DFT-HSE06 predicts that CaBi2TiO6 (R3, #146) has a formation energy of -2.2 eV/atom.
MACE-MPA-0 (machine-learned potential) gives Lu4Sn3PbO14 (R-3m) a formation energy of -2.6 eV/atom.
DFT-PBEsol gives BeSnPAs (I212121, #24) a formation energy of -0.2 eV/atom.
DFT-PBEsol gives Ir2PtNi (Cmcm, #63) a formation energy of 0.1 eV/atom.
AM05 predicts that Cs2LiCoF6 (P-3m1, #164) (remark: doubtful: it includes the strain energy of another functional's geometry) has a formation energy of -2.4 eV/atom.
SevenNet-0 (machine-learned potential) predicts that HgSe (mercury(II) selenide) (P63/mmc, #194) has a formation energy of -0.1 eV/atom. When HgSe (α, F-43m) is measured, the formation enthalpy is -60 kJ/mol (298.15 K, third-law evaluation, gas flow vapour pressure).
MS-B86bl gives Lu4ScIn5 (P4/mmm, #123) (remark: doubtful: it includes the strain energy of another functional's geometry) a formation energy of -0.5 eV/atom.
rSCAN predicts that Cs2TlAs (Amm2) (remark: doubtful: it includes the strain energy of another functional's geometry) has a formation energy of -0.4 eV/atom.
DFT-HSE06 gives Lu2Cu2SrPbSe6 (Amm2, #38) a formation energy of -1.4 eV/atom.
DFT-PBEsol gives Hf2Ag5 (I4/mmm, #139) a formation energy of 0.0 eV/atom.
TM gives NbSn2 (I4/mcm, #140) (remark: doubtful: it includes the strain energy of another functional's geometry) a formation energy of -0.3 eV/atom.
optPBE-vdW gives 2H-niobium(IV) sulfide (initial structure trigonal prismatic 2H) a formation energy of -1.2 eV/atom. Experimentally, NbS2 (phase not stated) has a formation enthalpy of -356 kJ/mol, or -1.23 eV/atom (298.15 K).
optB88-vdW predicts that Ni2N (Pbcn) (remark: doubtful: it includes the strain energy of another functional's geometry) has a formation energy of 0.1 eV/atom.
SevenNet-l3i5 (machine-learned potential) predicts that FeCu2 (P21/m, #11) (remark: not the ground state) has a formation energy of 0.1 eV/atom.
SevenNet-l3i5+D3(BJ) (machine-learned potential) predicts that ZrSn3SSe7 (P3m1, #156) has a formation energy of -0.6 eV/atom.
DFT-PBEsol gives Ba2LaBiO6 (C2/m, #12) a formation energy of -2.5 eV/atom.
rVV10 gives C7H5IO2 (P21, #4) a formation energy of -0.3 eV/atom.
DFT-HSE06 predicts that MnGeSb2O8 (Cmmm, #65) (remark: not the ground state) has a formation energy of -1.5 eV/atom.
BEEF-vdW gives RuRh (Pmma, #51) a formation energy of 0.0 eV/atom.
DFT-r2SCAN predicts that SrNa2S2 (P-3m1) has a formation energy of -1.7 eV/atom.
BLYP gives Nb5TaC3N3 (P3m1) (remark: doubtful: it includes the strain energy of another functional's geometry) a formation energy of -0.8 eV/atom.
optB88-vdW predicts that AlGaSSe2 (P1, #1) (remark: doubtful: it includes the strain energy of another functional's geometry) has a formation energy of -0.8 eV/atom.
DFT-r2SCAN predicts that LaZnGa (C2/m, #12) has a formation energy of -0.6 eV/atom.
DFT-PBEsol gives Al3Cu3SeS5 (P31m, #157) a formation energy of -0.7 eV/atom.